Simulation summary

At the r2SCAN+U level, MnKP4O12 in C2/m shows an average net Bader charge per K atom of 0.91 e, an average net Bader charge per Mn atom of 1.99 e, an average net Bader charge per P atom of 3.88 e and an average net Bader charge per O atom of -1.53 e.
At the DFT (r2SCAN) level, Pd4ScSr2Sb3 in P-4m2 shows an average net Bader charge per Sr atom of 1.40 e, an average net Bader charge per Sc atom of 1.50 e, an average net Bader charge per Pd atom of -0.85 e and an average net Bader charge per Sb atom of -0.30 e.
At the DFT (r2SCAN) level, YTiAs2 in R-3m shows an average net Bader charge per Y atom of 1.74 e, an average net Bader charge per Ti atom of 1.51 e and an average net Bader charge per As atom of -1.63 e.
At the r2SCAN+U level, FeMn7Ca5Sr3O24 in Cm shows an average net Bader charge per Sr atom of 1.62 e, an average net Bader charge per Ca atom of 1.62 e, an average net Bader charge per Mn atom of 2.02 e, an average net Bader charge per Fe atom of 1.98 e and an average net Bader charge per O atom of -1.21 e.
At the DFT (r2SCAN) level, Be2MgRb2Se4 in C2/m shows an average net Bader charge per Rb atom of 0.80 e, an average net Bader charge per Mg atom of 1.68 e, an average net Bader charge per Be atom of 1.64 e and an average net Bader charge per Se atom of -1.64 e.
According to r2SCAN+rVV10, AuNaCs2Br6 in I4/mmm has an average net Bader charge per Cs atom of 0.87 e, an average net Bader charge per Na atom of 0.86 e, an average net Bader charge per Au atom of 0.60 e and an average net Bader charge per Br atom of -0.53 e.
At the r2SCAN+rVV10 level, SnAu2BaS4 in C222_1 shows an average net Bader charge per Ba atom of 1.55 e, an average net Bader charge per Au atom of 0.08 e, an average net Bader charge per Sn atom of 1.55 e and an average net Bader charge per S atom of -0.82 e.
According to r2SCAN+rVV10, RbGe2SiP3 in Pmc21 has an average net Bader charge per Rb atom of 0.79 e, an average net Bader charge per Ge atom of 0.44 e, an average net Bader charge per Si atom of 1.35 e and an average net Bader charge per P atom of -1.01 e.
At the DFT (r2SCAN) level, TmDy2Rb3O6 in C2/m shows an average net Bader charge per Rb atom of 0.81 e, an average net Bader charge per Dy atom of 2.12 e, an average net Bader charge per Tm atom of 2.14 e and an average net Bader charge per O atom of -1.47 e.
According to DFT (r2SCAN), MgRu2Si2 in P4/mbm has an average net Bader charge per Mg atom of 1.61 e, an average net Bader charge per Ru atom of -1.13 e and an average net Bader charge per Si atom of 0.32 e.
According to DFT (r2SCAN), PdIrLa2As2O2 in P-4m2 has an average net Bader charge per La atom of 2.01 e, an average net Bader charge per Ir atom of -0.54 e, an average net Bader charge per Pd atom of -0.22 e, an average net Bader charge per As atom of -0.27 e and an average net Bader charge per O atom of -1.36 e.
At the r2SCAN+rVV10 level, SnTlCsBr6 in P312 shows an average net Bader charge per Cs atom of 0.87 e, an average net Bader charge per Tl atom of 0.70 e, an average net Bader charge per Sn atom of 1.83 e and an average net Bader charge per Br atom of -0.57 e.
According to r2SCAN+rVV10, PdIBr in P2_1/c has an average net Bader charge per Pd atom of 0.31 e, an average net Bader charge per I atom of -0.01 e and an average net Bader charge per Br atom of -0.30 e.
At the r2SCAN+rVV10 level, Au6KCs3S5 in P31m shows an average net Bader charge per Cs atom of 0.81 e, an average net Bader charge per K atom of 0.85 e, an average net Bader charge per Au atom of -0.03 e and an average net Bader charge per S atom of -0.62 e.
According to DFT (r2SCAN), Al17O21N3 in P1 has an average net Bader charge per Al atom of 2.57 e, an average net Bader charge per O atom of -1.73 e and an average net Bader charge per N atom of -2.43 e.
According to r2SCAN+rVV10, BiAgRbBr6 in C2 has an average net Bader charge per Rb atom of 0.86 e, an average net Bader charge per Ag atom of 0.69 e, an average net Bader charge per Bi atom of 1.53 e and an average net Bader charge per Br atom of -0.51 e.